compound; space group; case; theory; calculated maximum gap around the Fermi energy [eV]; calculated energy gap between occupied and unoccupied states [eV]
Ga5Al2P5As2; Cm; neutral P vacancy (site 1 of 5), 28-atom cell; LDA; 0.210; 0.000
Ga2Mg3GeO8; Cm; -; DSH; 5.646; 5.646